Computed values

Within r²SCAN, Cd substituting for Ag in Ag3AsO4 in P-43n (1 in 12) is found to have a mean dopant-site bond length (CN = 4) of 2.227 angstrom and a lattice volume change on a per-atom basis of 0.690 %.
C at the Ga position in chalcopyrite CuGaS2 (10% C) was studied in r²SCAN (remark: doubtful: the cell's symmetry or starting geometry may have kept it from a lower structure), where its mean dopant-site bond length (CN = 4) equals 2.016 angstrom.
Si at the Zn position in chalcopyrite ZnSnSb2 (1 in 8) was studied in r²SCAN, where its mean dopant-site bond length (CN = 4) equals 2.615 angstrom.
Re at the Ge position in Ge2N2O in Cmc2_1 (25% Re) was studied in HSE06 (remark: doubtful: two programs disagree under PBEsol), where its mean dopant-site bond length (CN = 4) equals 1.944 angstrom.
Within r²SCAN, As substituting for Te (site 1 of 4) in Cd3STe2 in P1 (1 in 8) is found to have a mean dopant-site bond length (CN = 4) of 2.607 angstrom and a lattice volume change on a per-atom basis of -2.137 %.
Within r²SCAN, Br at the S position (site 1 of 2) in 4H-ZnS in P6_3mc (1 in 16) (remark: doubtful: the cell may not be fully relaxed) is found to have a mean dopant-site bond length (CN = 4) of 2.665 angstrom.
Within r²SCAN, Sb at the Ag position in chalcopyrite AgAlS2 (1 in 10) (remark: doubtful: a label or description may not fit the structure that was computed) is found to have a mean dopant-site bond length (CN = 4) of 2.725 angstrom.
Within r²SCAN, Sb at the Se position (site 1 of 2) in ordered AgGaSe1.5Te0.5 in C2 (1 in 12) is found to have a mean dopant-site bond length (CN = 4) of 2.651 angstrom and a lattice volume change on a per-atom basis of 1.161 %.
W at the Ag position in chalcopyrite AgAlTe2 (1 in 8) was studied in r²SCAN (remark: doubtful: a missing or small moment may come from starting with too little spin, or none), where its mean dopant-site bond length (CN = 4) equals 2.642 angstrom.
Within r²SCAN, Pb at the Au position in Au3NbTe4 in P-43m (1 in 12) is found to have a mean dopant-site bond length (CN = 4) of 3.054 angstrom and a lattice volume change on a per-atom basis of 6.408 %.
W at the Hf position in tetragonal HfO2 (25% W) was studied in HSE06 (remark: doubtful), where its mean dopant-site bond length (CN = 4) equals 2.026 angstrom.
Within r²SCAN, Pt substituting for Si in α-cristobalite SiO2 in P41212 (1 in 8) is found to have a mean dopant-site bond length (CN = 4) of 1.906 angstrom and a lattice volume change on a per-atom basis of 3.685 %.